Simulation summary

Fm-3m Al(110) on P21/c Pb2O3(100) | r2SCAN+rVV10 (remark: this method failed a lab check: work of separation) | work of separation W$_{sep}$: 2.19 J/m^2